First-principles data

Within DFT (PBE), orthorhombic TiZrSi4 [#38] (biaxial ε∥ = +0.5%, (001) plane) is found to have a density of states within about 0.2 eV of the Fermi level of 0.242 states/eV per atom, an energy relative to the unstrained cell of 0.665 meV/atom and a mean in-plane stress, positive in tension of 1.472 GPa.

Hf [P6/mmm] was studied in rSCAN, where its density of states within about 0.2 eV of the Fermi level equals 0.698 states/eV per atom.

RuPt2Ni [P4/mmm] (-1.2% uniaxial strain along [110]) was studied in DFT (PBE), where its density of states within about 0.2 eV of the Fermi level equals 1.613 states/eV per atom, its energy relative to the unstrained cell equals 2.379 meV/atom and its uniaxial stress, positive in tension equals -4.605 GPa.

Within SCAN, trigonal Ge2Mo3C3Sn2 [#156] is found to have a density of states within about 0.2 eV of the Fermi level of 0.471 states/eV per atom.

TaWCN [R3m] (-1.5% uniaxial strain along [0001]) was studied in DFT (PBE), where its density of states within about 0.2 eV of the Fermi level equals 0.324 states/eV per atom and its mean Fermi velocity equals 6.650 10⁵ m/s.

Within RPBE, monoclinic VMoTa2C4 [#12] (biaxial ε∥ = -1%, (001) plane) is found to have a density of states within about 0.2 eV of the Fermi level of 0.366 states/eV per atom.

monoclinic ReMoSe4 [#8] was studied in optB88-vdW, where its density of states within about 0.2 eV of the Fermi level equals 0.482 states/eV per atom.

tetragonal In2EuSi2 [#99] (+2.4% uniaxial strain parallel to [001]) was studied in PW91 (remark: doubtful), where its density of states within about 0.2 eV of the Fermi level equals 0.120 states/eV per atom and its spin polarisation near the Fermi level equals -4.08 %.